DFT results

With r²SCAN, we obtain for Sc2Ni3Si [R-3m] a real part ε1 of the complex permittivity for 633 nm light of -4.7 and an imaginary permittivity ε″ at 633 nm of 15.
With r2SCAN+rVV10, we obtain for CsSbO3 [R-3] a mean Bader basin volume V_Bader of Cs of 32.8 Å3, a mean Bader basin volume V_Bader of Sb of 9.7 Å3 and a mean Bader basin volume V_Bader of O of 16.0 Å3.
With r2SCAN+rVV10 shifted to the HSE06 gap, we obtain for Cs2Li2PaTe4 [C2/m] a refractive index at 589 nm for light polarized along c of 2.29, an index of refraction at 589 nm approximately perpendicular to the bc-plane of 2.40 and a refractive index n along [010] at λ = 589 nm of 2.41.
With r2SCAN+rVV10, we obtain for Ba6Bi2SbP [P21/c] a C11 of 34.2 GPa, a C12 of 23.1 GPa, a C13 of 18.2 GPa, a C22 of 52.5 GPa, a C23 of 17.8 GPa and a C33 of 32.5 GPa.
With r²SCAN, we obtain for SrZnGa2Al [I-4m2] a CIELAB lightness of 80, a CIELAB a* (+ red, − green) of -6, a b* value of 1 and a colour coordinate C* (CIELAB) of 6.
With r2SCAN+rVV10, we obtain for SiAs4Se8 [F-43m] a shear modulus μ of 8.0 GPa, a Young's modulus of 22.5 GPa, a Poisson's ratio ν of 0.41, a theoretical density of 4.91 g/cm3, a bulk modulus of elasticity of 41.0 GPa and a universal anisotropy index (5G_V/GR + KV/KR − 6) of 0.68.
With r²SCAN, we obtain for Mg2In [Pnma] a ρλ along the worst axis of 13.4 ×10⁻¹⁶ Ω m².
With r²SCAN, we obtain for Pd6AuSn2 [C2/m] a DOS(EF) of 0.35 per eV per atom.